Computed values

Q: What does SevenNet-l3i5 (machine-learned potential) give for Fe4Ni2GaSn (space group P-4m2, no. 115) (remark: doubtful: it relaxed to a cell whose proportions differ from the given one's by over 8%)?
A: The formation energy from the elements is -0.12 eV atom⁻¹.

Q: What does DFT-HSE06 give for TaRh (space group R-3m)?
A: The formation energy from the elements is -0.26 eV atom⁻¹.